Calculated properties

compound, space group, theory, remark, formation energy [eV/atom]
Ti2TaNi, P4/mmm, RPA@r2SCAN, -, -0.17
V4Fe7RhSi4, P-43m, DFT-PBEsol, -, -0.55
C12H12N2Te2, P-1, rVV10, -, -0.03
SnSi3CGe3, P3m1, hybrid DFT (HSE06), doubtful: it includes the strain energy of another functional's geometry, 0.24
Mo3Ni2AgAl15, Cm, SevenNet-0 (machine-learned potential), -, -0.18
MgIn2SiO6, R-3, r2SCAN+rVV10, -, -2.42
NaSr3Ta2O9, P-3m1, DFT (LDA), doubtful: it includes the strain energy of another functional's geometry, -3.19
Ti4AlGeC2, P-6m2, DFT (LDA), -, -0.85
K5AuCl4, C2/m, r2SCAN-L, doubtful: it includes the strain energy of another functional's geometry, -1.77
Al2NO, R-3m, DFT (r2SCAN), -, -1.22
SrPbZrVO6, F-43m, DFT (r2SCAN), -, -2.87
ordered Pb2SnTe1.5Se1.5, C2/m, DFT (r2SCAN), -, -0.48
Na2LiMnH6, P-3m1, r2SCAN+rVV10, -, -0.24
AgSeO2F, P21/m, SevenNet-0 (machine-learned potential), -, -0.86
CsAlTe2, Immm, WC, doubtful: it includes the strain energy of another functional's geometry, -0.84
InAl5P2Sb4, Cm, r2SCAN-L, -, -0.32